DFT results

DFT-PBEsol run on Cs2GeSeTe [No. 11] finished: mean first-shell distance ⟨R⟩ for the Cs site = 3.619 angstrom